Computed values

crystal, symmetry, theory, "volume dependence of the magnetic moment, ∂ln m/∂ln V", modulus of hydrostatic compression [GPa]
VMnRh4Ga2, P4/mmm, DFT (r2SCAN), 0.31, 209